First-principles data

With r²SCAN, we obtain for HfWSe4 in C2/m a theoretical bandgap of 0.00 eV.

With HSE, we obtain for HfTa2Nb3N6 in P-6m2 a theoretical bandgap of 0.00 eV.

With LDA, we obtain for Ba2CaNbS6 in No. 12 a theoretical bandgap of 0.00 eV.

With r²SCAN, we obtain for Hf2TaCu in No. 123 a theoretical bandgap of 0.00 eV.

With GGA-PBEsol, we obtain for LaAuSi in No. 51 a theoretical bandgap of 0.00 eV.

Calculations on BeZnSe2 in No. 115 with DD-r²SCANH yield a theoretical bandgap of 3.94 eV.

With optB88-vdW, we obtain for HfCuSi2 in No. 129 ((001) in-plane biaxial strain of +2.4%) a theoretical bandgap of 0.00 eV.

Calculations on TlPd5As in No. 123 (with the lattice vectors of CdPd5As) with HSE yield a theoretical bandgap of 0.00 eV.